Calculated properties

1. SrSc2S4 (Pnma, no. 62): derived from AMSET without the carriers' screening of phonons (r²SCAN's bands fitted to HSE06's, with spin-orbit coupling), and from the phonons' Boltzmann equation (r²SCAN+rVV10) peak figure of merit with holes at 300 K for the calculated lattice 0.0154